LaPd5Ag2 (C2/m), Pt substituting for Pd (next to 4 Ag, 2 La and 6 Pd), 1 in 20 / r²SCAN / unit cell dimension a 5.957 Å / length of lattice vector b 5.955 Å / lattice constant c 8.363 Å / mean dopant–neighbour distance over the 12 closest atoms 2.907 Å / relative change in mean atomic volume 0.079 %
Mg5ZnO6 (P-3m1, trigonal), mercury atom occupying a zinc lattice site, 1 in 4 / r²SCAN / unit cell dimension a 3.001 Å / lattice constant c 14.74 Å / mean dopant–neighbour distance over the 6 closest atoms 2.292 Å / relative change in mean atomic volume 2.349 %
A15 Mo3Ge (Pm-3n, cubic) / r²SCAN / unit cell dimension a 4.940 Å [experiment: a = 4.93 Å (cubic)]
BaHfP2O8 (C2/m), As substituting for P, 1 in 6 / r²SCAN / unit cell dimension a 8.599 Å / length of lattice vector b 5.358 Å / lattice constant c 7.890 Å / mean dopant–neighbour distance over the 4 closest atoms 1.681 Å / relative change in mean atomic volume 1.509 %
Co4Pd (P-3m1) / PBEsol / unit cell dimension a 2.546 Å / lattice constant c 20.30 Å / crystal density 9.973 g/cm3 / average nearest-neighbor distance 2.436 Å / minimum interatomic distance 2.391 Å
CdZn5S5Se (R3, rhombohedral) / r²SCAN / unit cell dimension a 6.745 Å / lattice constant c 19.17 Å
Mg3In2Sn3 (P-1, triclinic) / PBEsol / unit cell dimension a 4.258 Å / length of lattice vector b 4.592 Å / lattice constant c 10.20 Å
Co3NiAl4 (P4/mmm, tetragonal) / PBEsol / unit cell dimension a 2.806 Å / lattice constant c 11.56 Å